| Formula | System | Method | Remark | Shortest O–Hf bond length [Å] | Distance from O to its farthest bonded Hf neighbor [Å] | Length of the O-Si bond to the adsorbed species [Å] |
|---|---|---|---|---|---|---|
| bare monoclinic HfO2(-111) | surface O atom (bonded to 2 Hf, and to Si of the adsorbate; 0.1 Å above the adsorbate-free surface's top heavy atom) beside reacted SiH3Cl (split into SiH3 (on O) and Cl (on Hf)), coverage 0.76 per nm² | r2SCAN+rVV10 | other products may be lower | 2.18 | 2.19 | 1.64 |